Simulation summary

Crystal  Space group  Functional  Conduction-band effective mass [mₑ]
C16H14IN5  P21  r²SCAN+rVV10  7.80
KBa3NbO6  R-3c  r2SCAN  1.50
KTl2VO4  Pmn21, #31  r²SCAN+rVV10  0.87
FrSbO3  R-3, #148  r²SCAN+rVV10  0.36
Nb9WO25  C2, #5  HSE06  0.80
SrZrO3  C2/m, #12  r2SCAN  0.54
half-Heusler ZrCoAs  -  r2SCAN  1.60
Rb2BaP2O6  C2/m, #12  r2SCAN  0.70
SrVO3  Cmcm, #63  r²SCAN+U  2.00
LiErSe2  R-3m, #166  r2SCAN  0.44
CaBiO(PO4)  P-1  r2SCAN  1.70
Gd2Mo2O7  I41/a, #88  r²SCAN+U  1.70